Calculated properties

## VO(g) + e⁻ → V(g) + O⁻(g)
ωB97M-V//ωB97X-D3(BJ) results
remark: not checked against measurements; unsure, as CCSD(T) disagrees; a ground state's spin is unsure
thermochemical onset at 0 K: 4.58 eV

## the gas-phase reaction ZnMe(NMe2) → ZnHMe + MeN=CH2
ωB97M(2)//PBE0-D3(BJ) results
remark: not checked against measurements
single-step enthalpy barrier at 298 K: 179.5 kJ/mol